Formula	Symmetry	Method	Remark	Result
SrMgZn	P4/nmm, No. 129	DFT (r2SCAN)	-	width of the hyperbolic region 0.00 eV; average interband ε₂ between 800 and 2500 nm 26
CsHg2Br5	P21/m, No. 11	r²SCAN+rVV10	-	linear pressure coefficient of E_g -61.7 meV/GPa; calculated derivative of the band gap with respect to ln V 0.98 eV; calculated direct-gap volume deformation potential a_V 0.67 eV; bulk modulus under hydrostatic loading 15.9 GPa
Ti3VIn2C2	P3m1, No. 156	DFT (r2SCAN)	-	enthalpy of formation -0.70 eV/atom
Na2LiNp3Se6	C2/m, No. 12	r²SCAN+rVV10	-	average Bader volume of Na 9.3 Å³; average Bader volume of Li 4.4 Å³; average Bader volume of Np 21.9 Å³; average Bader volume of Se 36.9 Å³
MnRh5Ir2	I4/mmm, No. 139	DFT (r2SCAN)	-	shear modulus μ 156 GPa; Young's modulus 390 GPa; Poisson's ratio σ 0.25; ρ 14.3 g/cc; bulk modulus under hydrostatic loading 262 GPa; universal anisotropy index A^U 0.26
LaMg7Al5	Imm2, No. 44	DFT (r2SCAN)	-	absorptive part of the interband relative permittivity at 3 eV 10; absorptive part of the interband relative permittivity at 5 eV 2.6
Tl3BrCl2	Immm, No. 71	r²SCAN+rVV10	-	size of the Cl NMR quadrupolar coupling C_Q 0.419 MHz; frequency of the uppermost Cl NQR line 0.224 MHz
Na3Pb2NpS6	C2/m, No. 12	DFT (r2SCAN)	-	S 3p orbital occupancy per atom 4.7; band center ε_3p − E_VBM of occupied S states -1.97 eV
CaLaPdPt	Amm2, No. 38	DFT (r2SCAN)	-	size of the La NMR quadrupolar coupling C_Q 8.16 MHz; frequency of the uppermost La NQR line 1.65 MHz; EFG V_zz (Pd) 8.13 ×10²¹ V/m²; (V_xx − V_yy)/V_zz at the Pd site 0.58; size of the Pd NMR quadrupolar coupling C_Q 130 MHz; frequency of the uppermost Pd NQR line 36.8 MHz
C20H14OS	P21/m, No. 11	r²SCAN+rVV10	-	S 3p orbital occupancy per atom 3.8; band center ε_3p − E_VBM of occupied S states -4.26 eV
Ba3Ti2NbO9	P-3m1	r²SCAN+U	metallic, and in good metals electrons carry most of the heat	ratio of bulk to shear moduli (K/G) 1.61; longitudinal speed of sound 7.09 km s⁻¹; S-wave velocity V_S 4.13 km s⁻¹; mean sound speed 4.58 km s⁻¹; Debye temperature 578 K; κ_ph,min 1.5 W/m·K
Pd2Te3	Cmcm	r²SCAN+rVV10 shifted to the HSE06 gap	-	calculated absorption threshold measured from the band-gap energy 0.58 eV; photon energy hν at the 10 per micron onset of direct absorption 1.30 eV; absorption coefficient at 589 nm from direct transitions 35 per μm; theoretical maximum power conversion efficiency of a 0.5 μm thick solar cell from direct absorption 9.9 %
YIrIn4Ga	P4/mmm, No. 123	DFT (r2SCAN)	-	average QTAIM charge of Y 1.50 e; average QTAIM charge of Ir -1.38 e; average QTAIM charge of In 0.13 e; average QTAIM charge of Ga -0.65 e
Pt5GaSb	P4/mmm	DFT (r2SCAN)	-	Sb 5s orbital occupancy per atom 1.5; band center ε_5s − E_F of occupied Sb states -10.85 eV; Sb 5p orbital occupancy per atom 3.3; band center ε_5p − E_F of occupied Sb states -4.81 eV
Ba2Mg12Ge7	P-3, No. 147	DFT (r2SCAN)	-	C11 111 GPa; C12 25.6 GPa; C13 19.8 GPa; C33 104 GPa; C44 38.0 GPa; C14 -0.8 GPa
Sr2Ir2GaSi	P4mm	DFT (r2SCAN)	-	shear modulus μ 38.3 GPa; Young's modulus 90.3 GPa; Poisson's ratio σ 0.18; ρ 7.85 g/cc; bulk modulus under hydrostatic loading 31.7 GPa; universal anisotropy index A^U 3.2
Ti13In3	Amm2, No. 38	DFT (r2SCAN)	-	average Bader volume of Ti 16.4 Å³; average Bader volume of In 26.4 Å³
HfVMo	Imma	DFT (r2SCAN)	-	bulk resistivity times mean free path along the axis where the product is largest 13.3 ×10⁻¹⁶ Ω m²
MgTiAl2	P4/mmm, No. 123	DFT (r2SCAN)	-	K_0 88 GPa
LiCa2BiSe4	P2/m, No. 10	r²SCAN+SOC	-	spin splitting ΔE_VB 0.00 meV; VB spin-splitting coefficient α 0.00 eV Å; magnitude of the conduction-band spin splitting 0.00 meV; conduction-band spin-splitting coefficient α 0.00 eV Å
Zr4In2CN	P-3m1, No. 164	DFT (r2SCAN)	-	partial DOS of Zr 4d states at E_F per eV and Zr atom 0.55; partial DOS of In 5s states at E_F per eV and In atom 0.017; partial DOS of In 5p states at E_F per eV and In atom 0.15; partial DOS of C 2p states at E_F per eV and C atom 0.031; partial DOS of N 2p states at E_F per eV and N atom 0.030
LaRh2As	Cmcm	DFT (r2SCAN)	metallic, and in good metals electrons carry most of the heat	ratio of bulk to shear moduli (K/G) 2.68; longitudinal speed of sound 4.78 km s⁻¹; S-wave velocity V_S 2.39 km s⁻¹; mean sound speed 2.68 km s⁻¹; Debye temperature 297 K; κ_ph,min 0.74 W/m·K
Ag2CoF4	Pbca, No. 61	r²SCAN+U	-	max. atomic-sphere spin moment m_s 2.63 μ_B; average spin splitting in the highest 1 eV of occupied states 0.005 eV; average spin splitting within 1 eV above the conduction band minimum 0.005 eV; total energy of the lowest non-AM ordering minus that of the lowest AM ordering 0.0 meV per magnetic atom
FeZnAl2	P4/mmm, No. 123	DFT (r2SCAN)	-	mean Fe spin magnetic moment including the spin polarization it induces 0.94 μ_B
Pd5Cu5B2	F-43m, No. 216	DFT (r2SCAN)	-	calculated band gap E_g 0.00 eV
Y3AuGa3	C2/m	DFT (r2SCAN)	-	K_0 82 GPa
C7H2AgI3O2	P21/c, No. 14	r²SCAN+rVV10	-	c-axis electron effective mass 0.51 mₑ; conduction-band effective mass along the bc-plane normal 1.3 mₑ; effective mass of electrons along the crystallographic b axis 1.3 mₑ
congolite (Fe3B7O13Cl)	-	r²SCAN+U	-	calculated minimum direct energy gap 3.44 eV
Mg8ZnIn5	I-4, No. 82	DFT (r2SCAN)	-	EFG V_zz (Zn) -1.81 ×10²¹ V/m²; (V_xx − V_yy)/V_zz at the Zn site 0.00; size of the Zn NMR quadrupolar coupling C_Q 5.35 MHz; frequency of the uppermost Zn NQR line 1.60 MHz
Rb3Ce2USe6	C2/m, No. 12	r²SCAN+rVV10	-	Ce local moment 1.04 μ_B; U local moment 2.70 μ_B
HfZrZn2Ga2	P-3m1, No. 164	DFT (r2SCAN)	-	Re(ε) at 633 nm 4.2; imaginary dielectric function ε_2(633 nm) 21
Sc2AlB6	Pbam	DFT (r2SCAN)	-	average volume per atom 9.5 Å3/atom